## a-Si$_{3}$N$_{4}$ with 4.3 NH$_{2}$/nm² and 4.3 NH/nm², reaction N-H* + MoCl5 → N-MoCl4* + HCl at a full inhibitor layer of phenol (bound by phenol → C6H5O* + H*; 1.7 per nm²), 1.16 nm² cell
r²SCAN+rVV10 results
remark: one patch of a glass that a learned potential made; the slab has a lower form
Bader partial charge on the reacting H atom in the transition-state structure: 0.38 e
Bader partial charge on the reacting Mo atom in the transition-state structure: 2.11 e
Bader partial charge on the reacting Cl atom in the transition-state structure: -0.46 e

## amorphous Al$_{2}$O$_{3}$ with 7.2 OH per 100 Å² of surface, reaction C4H10O3P* + H2O → BuPO3H2 + OH* at a full inhibitor layer of butylphosphonic acid (bound by BuPO3H2 + OH* → PC4H10O3* + H2O; 5.4 per nm²), 1.11 nm² cell
r²SCAN+rVV10 results
remark: one patch of a glass that a learned potential made; the reference surface relaxed to a lower form; the slab has a lower form
Bader partial charge on the reacting H atom in the transition-state structure: 0.65 e

## amorphous HfO$_{2}$ with 6.7 OH per 100 Å² of surface, reaction CHO2* + H2O → HCOOH + OH* at a full inhibitor layer of HCOOH (bound by HCOOH + OH* → CHO2* + H2O; 6.7 per nm²), 1.19 nm² cell
r²SCAN+rVV10 results
remark: an unconfirmed saddle; one patch of a glass that a learned potential made
Bader partial charge on the reacting H atom in the transition-state structure: 0.64 e

## TiN(111), with a full layer of O in the places of the next N, and H on one O in three, reaction O-H* + HfCl4 → O-HfCl3* + HCl at a full inhibitor layer of 3-hexyne (bound by hexyne + H* → C6H11*; 3.1 per nm²), less one molecule per cell,, 1.62 nm² cell
r²SCAN+rVV10 results
Bader partial charge on the reacting H atom in the transition-state structure: 0.43 e
Bader partial charge on the reacting Hf atom in the transition-state structure: 2.53 e
Bader partial charge on the reacting Cl atom in the transition-state structure: -0.43 e